Computed values

Formula; Symmetry; Case; Theory; Remark; Result
alpha-quartz silica; P3221, no. 154; carbon incorporated on the silicon sublattice neighboring gallium incorporated on the silicon sublattice (C_{Si}–Ga_{Si}), charge 0, C1 symmetry, local vibrational mode: the 2nd highest of 2; DFT-r2SCAN; its lab check passed, but had no case like this; "harmonic wavenumber 1393 cm^-1; harmonic LVM frequency (defect carbon as ¹³C instead of ¹²C) 1360 cm^-1; harmonic frequency ω with an O atom 1.30 Å away from the defect's C labeled as ¹⁸O instead of ¹⁶O 1380 cm^-1"
Cl-terminated Si(001)-(2×1); -; neutral Bi atom on Si's site, 2.36 nm² simulation cell; RPBE//r2SCAN+rVV10; r2SCAN+rVV10 missed its lab check; "segregation energy from the ninth to the top atomic layer, negative if favourable -0.36 eV; ΔE(9→2), negative when favorable -0.20 eV; ΔE_seg (L9 → L3, trough site between dimer rows), <0 favourable -0.15 eV; segregation energy from layer 9 to layer 3 (beneath a dimer row), negative if favorable 0.06 eV; E(layer 4, between dimer rows) − E(layer 9) -0.19 eV; E_seg(9→4), site below a dimer row, negative = favourable 0.10 eV"
free-standing HfO2 slab (parent phase: non-polar orthorhombic Pbcn, orientation: (011), cation layers: 7); -; orientation given in the axes of a 4.9 × 5.7 × 5.2 Å cell, both faces clean; r2SCAN+rVV10; not checked against measurements; "cation interlayer distance d_1,2, counted from the surface and averaged over the two sides of the slab 1.564 Å; cation interlayer distance d_2,3, counted from the surface and averaged over the two sides of the slab 1.942 Å; cation interlayer distance d_3,4, counted from the surface and averaged over the two sides of the slab 1.954 Å"
amorphous Al2O3 between W(110) electrodes with 6.2 more O per nm²; -; "O atom (bonded to 3 Al at 1.75 to 1.83 Å; 3.3 Å into the amorphous Al2O3 from the electrode's outer plane) in a stack"; PBEsol ΔSCF on r2SCAN geometries; "atoms' shifts narrowly missed their lab check; one small model of the interface; the stack has a lower, rebuilt form; the oxide's binding energies are probably too high"; O 1s BE (vs. EF, calibrated to one measured line) 532.09 eV
one Mn atom on freestanding graphene with a single C vacancy surrounded by 3 substitutional N atoms in place of its rim atoms; -; adsorbed state, relaxed; r2SCAN+rVV10; -; "atoms-in-molecules (AIM) charge on Mn 0.88 e; Hirshfeld spin population of Mn, N↑ − N↓ 5.21 μB; total magnetization 5.74 μB; distance of closest approach between Mn and N atoms 2.06 Å"
Ta2N; P-31m; Au migration by the vacancy mechanism, on Ta's site, paired with a vacancy of Ta; DFT-r2SCAN; -; "Bader charge of Au in the lowest-energy configuration -0.63 e; m_Au, lowest-energy state 0.0 μB; relaxation volume in the lowest-energy state -1.3 Å^3; nearest gold-nitrogen separation in the lowest-energy state 2.40 Å; nearest gold-tantalum separation in the lowest-energy state 2.73 Å"
solid ZrF4; C2/c; etch reaction ZrF4(s) + CO(g) → ZrF4(CO)(g); RPBE//r2SCAN+rVV10; only r2SCAN+rVV10 has a lab check's verdict; overall reaction energy per atom removed 0.27 eV
O-vacancy defect in an a-In-Ga-O film composition of In:Ga = 1:5 (atomic); -; simulation cell of 180 atoms, sample ID 4, Fermi level at the conduction band bottom, energies vs. ½O2; DD-PBE0; "a learned potential made the glass; not checked against measurements; corrected for the glass's own relaxation"; E_f + Em (lowest formation energy, long-range migration barrier), q = +2 5.32 eV
beta-Ga2O3; C2/m; Te on O's site, charge 0, on the O site with 3 Ga at 1.84 to 1.94 Å, atom: O with 4 Ga at 1.90 to 2.13 Å, 2.9 Å from the defect; HSE06 ΔSCF on r2SCAN geometries; such values missed their lab check; "O 1s binding energy shift with respect to the corresponding site in the pristine bulk -0.47 eV; O 1s XPS chemical shift vs. the mean of all oxygen sites in the defect-free crystal -0.37 eV"
the gas-phase dissociation AlMe(vinyl)⁺ → Al(vinyl) + CH3⁺; -; -; ωB97M-V//ωB97X-D3(BJ); not checked against measurements; ΔE_diss(0 K) 5.43 eV
gaseous HfCpCl2; -; name: dichloro(cyclopentadienyl)hafnium; ωB97M-V//ωB97X-D3(BJ); a ground state's spin is unsure; "hafnium 5d content of the orbital containing the added electron in the relaxed negative ion 57 %; hafnium 6s content of the orbital containing the added electron in the relaxed negative ion 22 %; carbon 2p content of the orbital containing the added electron in the relaxed negative ion 15 %; proportion of the added electron's orbital lying outside the occupied shells of the free atoms at the optimized anion geometry 5 %; RMS radius of the excess-electron orbital in the relaxed anion 2.0 Å"
the reaction Al(CH3CH(CH2)CH3)3Cl* → Al(CH3CH(CH2)CH3)3* + Cl* on Al-terminated θ-CuAl2(001); -; -; harmonic transition-state theory on optB88-vdW//rev-vdW-DF2; "the same calculation in rev-vdW-DF2 missed its lab check on barriers; no saddle was found on the path"; "log₁₀ of the forward rate constant kf (s⁻¹) at 200 °C 8.3; log₁₀ of the forward rate constant kf (s⁻¹) at 300 °C 9.4; log₁₀ of the forward rate constant kf (s⁻¹) at 400 °C 10.2; common logarithm of the rate constant of the back reaction in s⁻¹ per site, at 300 °C and unit coverages 9.7"
cyclo[C(CH2CH3)CH2CH2CH2CH2]_ads → cyclo[C(CH2CH3)CH2CH2CH2CH]_ads + H_ads at the Al/Co-terminated CoAl(110) surface; -; -; r2SCAN+rVV10//rev-vdW-DF2; "the same calculation in rev-vdW-DF2 missed its lab check; no saddle, as the path falls straight to the products; the slab's lower magnetic state isn't used; the top lies below the separated reactants or products"; peak energy of the proposed reaction pathway with respect to the adsorbed reactant -0.06 eV
N on O's site in amorphous In-Ga-Zn oxide (In:Ga:Zn = 2:1:3); -; at an O site originally bonded to Zn at 1.85 Å, Zn at 2.10 Å, In at 2.15 Å; DD-PBE0; "a learned potential made the glass; not checked against measurements, and a related check on crystals missed; a single hole may be bound too weakly; one site in one model"; "(+/0) thermodynamic transition level below the conduction band edge 0.62 eV; (0/-) thermodynamic transition level below the conduction band edge 1.07 eV; (+/0) thermodynamic transition level above the valence band edge 2.19 eV; (0/-) thermodynamic transition level above the valence band edge 1.74 eV"
cleavage of adsorbed SiI2OCH(CH2N(CH3)2)(CH3) into surface-bound 1-dimethylamino-2-propoxide and SiI2 fragments on Ni/Si-terminated NiSi(111); -; dmap: 1-dimethylamino-2-propoxide; r2SCAN+rVV10//rev-vdW-DF2; "not checked against measurements; the surface itself rearranges; a bond is so stretched that an adsorbate may be little more than its pieces"; reaction energy with each species adsorbed separately -0.65 eV
Co(0001) with 1.2 I per nm² on its terrace; -; etch step *Co + *I → CoI(g) (the Co is an adatom, and takes I from the terrace), 0.84 nm² cell; transition-state theory on r2SCAN+rVV10; "not checked against measurements; a higher saddle may lie on the way; the products lie above the transition state"; "base-10 logarithm of the rate constant over the barrier, in s⁻¹, at 25 °C 9.8; base-10 logarithm of the rate constant over the barrier, in s⁻¹, at 250 °C 10.9; base-10 logarithm of the rate constant over the barrier, in s⁻¹, at 600 °C 11.6"
surface reaction Ru(CH3C(CH)C(CH2)CH3)_ads → Ru_ads + CH3C(CH)C(CH2)CH3_ads on Ru(10-15); -; -; rev-vdW-DF2; "this method missed its lab check; no saddle was found on the path"; peak energy of the proposed reaction pathway with respect to the adsorbed reactant 0.65 eV
amorphous InGaZnO4 cooled from the melt at 270 K/ps; -; "O atom (bonded to 2 Ga and 1 Zn; 3.23 Å from the defect) at an O vacancy holding one H (charge +1; as H on metal; the missing O was bonded to 1 In and 3 Zn; nearest metals Zn at 1.9 Å, Zn at 1.9 Å, Zn at 2.3 Å, In at 2.4 Å and Ga at 3.6 Å)"; HSE06 on r2SCAN geometries; "such values missed their lab check; a learned potential made the glass"; ¹⁷O C_Q 5.75 MHz
the gas-phase dissociative ionization e⁻ + IrO2H → IrO2 + H⁺ + 2 e⁻; -; -; r2SCAN-D4//ωB97X-D3(BJ); not checked against measurements; thermodynamic threshold energy at 0 K 17.29 eV
Cu/Cu(111), single adatom at an A-type step with alternating Cu and Zn edge atoms; -; -; r2SCAN+rVV10; "this method missed its lab check on barriers; the added element's arrangement is assumed"; "diffusion barrier for hops on the terrace above the step 0.063 eV; diffusion barrier for hopping along the lower step edge 0.355 eV; downhill hopping barrier across the step, from the upper edge 0.616 eV; Ehrlich–Schwöbel barrier via hopping (saddle-point energy at the step minus that on the terrace) 0.546 eV; exchange barrier for interlayer transport down the step, measured from the upper-edge site 0.288 eV; Schwoebel barrier for exchange at the step edge (descent saddle less terrace saddle) 0.218 eV"
unsupported ultrathin film of rutile-phase TiO2 (P42/mnm) consisting of 6 cation planes parallel to (101); -; 2×1 cell, with 1 × (O replaced by 2 F) on each face per 50 Å² cell; r2SCAN+rVV10; not checked against measurements; "surface energy σ (mean of both faces, relative to the crystal and free HF and H2O at 0 K) 0.76 J/m^2; energy of the exchange reaction between the bare film and HF, evolving H2O, per O replaced by 2 F (negative if exothermic) -2.187 eV; magnitude of the vacuum-level step across the film 0.01 eV; Δ(E_vac − E_VBM) relative to the bare film (bulk VBM, mean of the two faces) 0.76 eV"
SiCl2I2_ads → SiCl2I_ads + I_ads on silicon-terminated TaSi2(10-12); -; -; harmonic transition-state theory on RPBE//rev-vdW-DF2; the surface itself rearranges; common logarithm of the rate constant of the back reaction in s⁻¹ per site, at 300 °C and unit coverages 0.9
gaseous SnHEt2; -; name: diethylhydridotin; ωB97M-V//ωB97X-D3(BJ); -; "Sn(5p) character of the hole left by vertical ionisation 66 %; C(2p) character of the hole left by vertical ionisation 12 %; Sn(5s) character of the hole left by vertical ionisation 12 %; H(1s) character of the hole left by vertical ionisation 7 %; root-mean-square radius of the orbital emptied on vertical ionisation 1.9 Å"
gas-phase dissociative electron attachment e⁻ + SnMe(SiH3) → SnMe⁻ + SiH3; -; -; CCSD(T)//ωB97X-D3(BJ); not checked against measurements; thermodynamic threshold energy at 0 K 1.25 eV